DFT results

1. In1 Pt2 Ti2 (space group #127), (100)-oriented surface, film thickness 7.4 Å: PBEsol+DMFT largest lasting magnetic moment of any d shell in the paramagnetic regime 0.294 μ_B, instantaneous d-shell moment (maximum over sites) 1.625 μ_B, m*/m_band 1.195
2. O7 P1 V3, (11-20) slab, about 8 Å thick, orientation given in the ordered crystal's axes, with manganese in place of the outermost vanadium: PBEsol+DMFT largest lasting magnetic moment of any d shell in the paramagnetic regime 4.826 μ_B, instantaneous d-shell moment (maximum over sites) 4.845 μ_B
3. Mn1 Sn1 (space group #191): PBEsol+DMFT largest lasting magnetic moment of any d shell in the paramagnetic regime 2.549 μ_B, instantaneous d-shell moment (maximum over sites) 2.983 μ_B
4. Ta2VRu5 (space group Pbam): PBEsol+DMFT largest lasting magnetic moment of any d shell in the paramagnetic regime 0.082 μ_B, instantaneous d-shell moment (maximum over sites) 1.759 μ_B
5. Co4 Sb2 Sc1 (space group #136), (100)-oriented surface, film thickness 3.6 Å: PBEsol+DMFT largest lasting magnetic moment of any d shell in the paramagnetic regime 1.571 μ_B, instantaneous d-shell moment (maximum over sites) 1.848 μ_B, m*/m_band 4.595
6. Bi1 Hf1 Ni1 (space group #51): PBEsol+DMFT largest lasting magnetic moment of any d shell in the paramagnetic regime 0.040 μ_B, instantaneous d-shell moment (maximum over sites) 1.033 μ_B, m*/m_band 1.065
7. ZrMnPt2 (space group P4/mmm), neutral Pt vacancy, 32-atom cell: PBEsol+DMFT largest lasting magnetic moment of any d shell in the paramagnetic regime 3.281 μ_B, instantaneous d-shell moment (maximum over sites) 3.492 μ_B
8. Co1 Mn1 O4 (space group #12), 2D sheet, 1-layer: PBEsol+DMFT largest lasting magnetic moment of any d shell in the paramagnetic regime 2.913 μ_B, instantaneous d-shell moment (maximum over sites) 3.133 μ_B
9. La1 Ru4 Y1 (space group #216), substitutional platinum on the ruthenium site, 1-in-16 replacement: PBEsol+DMFT largest lasting magnetic moment of any d shell in the paramagnetic regime 0.201 μ_B, instantaneous d-shell moment (maximum over sites) 1.574 μ_B
10. W2N3 (space group Cm), Mn substituting for W (site 1 of 3), 1 in 12: PBEsol+DMFT largest lasting magnetic moment of any d shell in the paramagnetic regime 0.319 μ_B, instantaneous d-shell moment (maximum over sites) 1.845 μ_B
11. ZrMnZnCu3 (space group R3m): PBEsol+DMFT largest lasting magnetic moment of any d shell in the paramagnetic regime 3.358 μ_B, instantaneous d-shell moment (maximum over sites) 3.521 μ_B
12. Au2 Co1 Sc3 (space group #123), neutral antisite gold on the scandium sublattice (14-fold site), 24-atom host supercell: PBEsol+DMFT largest lasting magnetic moment of any d shell in the paramagnetic regime 0.367 μ_B, instantaneous d-shell moment (maximum over sites) 1.481 μ_B
13. Ir1 Mn1 Ti1 Zn1 (space group #216), (110)-oriented surface, film thickness 8.5 Å: PBEsol+DMFT largest lasting magnetic moment of any d shell in the paramagnetic regime 3.597 μ_B, instantaneous d-shell moment (maximum over sites) 3.717 μ_B
14. B3 V1 (space group #12): PBEsol+DMFT largest lasting magnetic moment of any d shell in the paramagnetic regime 0.061 μ_B, instantaneous d-shell moment (maximum over sites) 1.740 μ_B, m*/m_band 1.124
15. KNi2Se2 (space group I4/mmm): PBEsol+DMFT largest lasting magnetic moment of any d shell in the paramagnetic regime 0.283 μ_B, instantaneous d-shell moment (maximum over sites) 1.058 μ_B, m*/m_band 1.788
16. Ti4C3O (space group R-3m), (11-20) surface, 4.6 Å film: PBEsol+DMFT largest lasting magnetic moment of any d shell in the paramagnetic regime 0.076 μ_B, instantaneous d-shell moment (maximum over sites) 1.551 μ_B, m*/m_band 1.135
17. Fe2 Ge2 Y1 (space group #139): PBEsol+DMFT largest lasting magnetic moment of any d shell in the paramagnetic regime 0.637 μ_B, instantaneous d-shell moment (maximum over sites) 1.841 μ_B, m*/m_band 1.709
18. LaV6Sn6 (space group P6/mmm), Sb substituting for Sn (site 1 of 3), 1 in 18: PBEsol+DMFT largest lasting magnetic moment of any d shell in the paramagnetic regime 0.355 μ_B, instantaneous d-shell moment (maximum over sites) 1.978 μ_B
19. Sc3CoIn2 (space group P4/mmm): PBEsol+DMFT largest lasting magnetic moment of any d shell in the paramagnetic regime 0.605 μ_B, instantaneous d-shell moment (maximum over sites) 1.511 μ_B, m*/m_band 1.405
20. Fe1 V2 W1 (space group #225): PBEsol+DMFT largest lasting magnetic moment of any d shell in the paramagnetic regime 0.266 μ_B, instantaneous d-shell moment (maximum over sites) 1.827 μ_B, m*/m_band 1.301
21. F11 Na1 V1 Zr2 (space group #12): PBEsol+DMFT largest lasting magnetic moment of any d shell in the paramagnetic regime 2.964 μ_B, instantaneous d-shell moment (maximum over sites) 3.005 μ_B
22. SrLaTi2O6 (space group I-42m): PBEsol+DMFT largest lasting magnetic moment of any d shell in the paramagnetic regime 0.194 μ_B, instantaneous d-shell moment (maximum over sites) 1.263 μ_B
23. As1 P1 V1 W1 (space group #31), (010)-oriented surface, film thickness 5.7 Å: PBEsol+DMFT largest lasting magnetic moment of any d shell in the paramagnetic regime 0.412 μ_B, instantaneous d-shell moment (maximum over sites) 1.906 μ_B, m*/m_band 1.253
24. Fe2 Mn1 Ni2 (space group #123), (110)-oriented surface, film thickness 3.5 Å: PBEsol+DMFT largest lasting magnetic moment of any d shell in the paramagnetic regime 3.978 μ_B, instantaneous d-shell moment (maximum over sites) 4.048 μ_B